Calculated properties

Calculations on Ti3V2O11 (space group C2/c) (gap: HSE06, wavelength: 248, period: 100, width: 30, height: 150) with an index that was given by hand (remark: a lower bound, with an index that was given by hand) yield a wire-grid PER at 248 nm of 66.1 dB.
With Meep, on r2SCAN, we obtain for Ta2Mn3Si (space group P63/mmc) a contrast of the reticle's dense line/space pattern of 93.6 % and a two-pitch best-focus delta of the mask of 7.4 nm.
Calculations on tetragonal Sr4Ti4N7 (space group P-42m, #111) with r2SCAN yield a modulus of rigidity (G) of 44 GPa and an E of 117 GPa.
With r2SCAN, we obtain for Cs2CdGeI6 (space group Fm-3m) a magnetic moment per atom of 0.00 Bohr magnetons per atom.
With rev-vdW-DF2, we obtain for tetragonal KSrLa3Te10 (space group I4mm, #107) a ΔH_f of -1.23 eV/atom.
Calculations on rhombohedral Li7I6Br (space group R3, #146) with r2SCAN yield a modulus of rigidity (G) of 6 GPa and an E of 16 GPa.
With r2SCAN, we obtain for hexagonal LiCuSb(11-20) surface (space group P-6m2, #187) a surface energy per unit area of 0.64 J m-2.
With r2SCAN, we obtain for rhombohedral MnFeAl4N6 (space group R3m, #160) a ΔH_f of -1.15 eV/atom.
With HSE06, we obtain for ZnSnN2 (space group P-4m2) (temperature: 300) a HSE06 κ_ph(300 K) along the crystallographic c axis from the Peierls–Boltzmann equation of 50.71 W/mK.
Calculations on tetragonal UMgAsN (space group P4/nmm, #129) with r2SCAN yield a cell volume per atom of 18.6 A^3/atom.
With HSE06+D3, we obtain for BaCd2As2 (space group I4/mmm) a cell volume per atom of 24.9 A^3/atom.
With PBEsol, we obtain for orthorhombic YScSe3 (space group Pnma, #62) a crystallographic density D_x of 5.29 g/cm3 and an energy above the lowest-energy combination of other phases of 15 meV/atom.
With r2SCAN, we obtain for NaY4BiTe4 (space group R-3m) a ΔH_f of -1.48 eV/atom.
With HSE06, we obtain for Cu3SiTe3 (space group P-31m) a computed E_g^dir of 0.36 eV.
Calculations on Tl3InSb2Te2Se4 (space group P2/m) with r2SCAN yield a high-frequency dielectric constant of 15.52, a minimum optical vibrational frequency of 16 cm-1, an ω_max(Γ) with LO–TO splitting of 233 cm-1, a maximum refractive index n over all polarization directions of 4.07 and a mean Born effective charge Z* of indium of 3.39 e.
Calculations on tetragonal Li2Ti2NiPdIn2 (space group P-4m2, #115) (temperature: 300) with Boltzmann equation in PET-MAD, on a structure that the potential relaxed and DFT didn't yield a proportion of lattice thermal conductivity due to interband phonon tunnelling at 300 K (Boltzmann transport, machine-learned interatomic potential) of 3.78 %, a fraction of the scattering of heat-carrying phonons arising from four-phonon (4ph) processes at 300 K in a Boltzmann transport calculation with a machine learning interatomic potential (MLIP) of 9.0 %, a phonon mean-free-path at a normalised accumulated thermal conductivity of 0.5 at 300 K (Peierls–Boltzmann equation, ML interatomic potential) of 26.9 nm, an aa component of the lattice thermal conductivity tensor at 300 K (phonon Boltzmann equation, ML interatomic potential) of 3.97 W/mK, a κ_L along b at 300 K (BTE, MLIP) of 3.97 W/mK and a lattice thermal conductivity κ_L in the c direction at 300 K from the phonon BTE with a machine learning interatomic potential of 3.66 W/mK.
Calculations on orthorhombic TlCuO (space group Pnma, #62) with r2SCAN+U yield a cell volume per atom of 20.0 A^3/atom.
Calculations on GeV2O6 (space group P-1) with Boltzmann equation in the hybrid HSE06 (remark: without scattering by spins) yield a ratio of κ_L along the most conductive direction to that along the least conductive at 300 K (Boltzmann transport, HSE06) of 2.43, a smallest principal value of the HSE06 BTE lattice thermal conductivity tensor at 300 K of 7.90 W/mK and an average lattice thermal conductivity at 300 K (HSE06) of 12.8 W/mK.
With Boltzmann equation in PET-MAD, on a structure that the potential relaxed and DFT didn't, with Ba's mass set to 226, we obtain for trigonal BaMg2P2 (space group P-3m1, #164) (temperature: 300, grain: 50, mass of: Ba, mass: 226.0) a direction-averaged κ_L (50 nm grains, 300 K, MLIP phonon BTE, one element's mass altered) of 3.04 W/mK.
Calculations on tetragonal Ag2AuGe2Si3P6(111) surface (space group I-42m, #121) with r2SCAN (remark: may be polar) yield a surface energy per unit area of 1.02 J m-2.
With r2SCAN+U, we obtain for tetragonal CrTaO4 (chromium tantalate) (space group P42/n, #86) (remark: the magnetic order is undecided) a magnetic moment per atom of 0.50 Bohr magnetons per atom.
With r2SCAN+rVV10, we obtain for Lu2ZrS5 (space group Pnma) a ΔH_f of -2.11 eV/atom.
Calculations on beta-diindium triselenide (space group R-3m, #166) with HSE06 yield a computed E_gap of 0.59 eV. When In2Se3 (R-3m) is measured, the band gap is 1.31 eV (β).
Calculations on Cs7Ag4 (space group P3) with r2SCAN yield a computed E_gap of 0.00 eV.